With hybrid DFT (HSE06), we obtain for TlTbCdCl6 in P-31c (remark: 4f levels left out) a computed minimum vertical gap between the valence and conduction bands of 4.65 eV, a computed Eg (with SOC) of 4.61 eV and a computed lowest direct energy gap with spin–orbit effects of 4.61 eV. With DFT (r2SCAN), we obtain for EuAl2Ge2 in P-3m1 an absorption cross section per unit volume of a small sphere in water from 400 to 700 nm of 6.9 μm²/μm³ and an absorption cross section per unit volume of a small sphere in water from 700 to 1350 nm of 3.6 μm²/μm³. Calculations on KVS₂O₈ in R3̄ with r²SCAN+U yield a V local moment of 1.58 Bohr magnetons. With DFT (r2SCAN), we obtain for Ca2HfS4 in Pbam a 5d-projected electron count per Hf site in the occupied bands of 2.5, a 3p-projected electron count per S site in the occupied bands of 5.1 and a mean energy of the filled sulfur 3p states measured from the valence band edge of -2.11 eV.